Simulation summary

[MACE-MPA-0 (machine-learned potential)] Mn2BaPSb (I4mm, No. 107): modulus of rigidity (Hill average) = 32.78 GPa, isotropic Young's modulus in the Voigt–Reuss–Hill (VRH) scheme = 81.72 GPa, c11 = 78.25 GPa, c12 = 26.60 GPa, c13 = 47.85 GPa, c33 = 98.45 GPa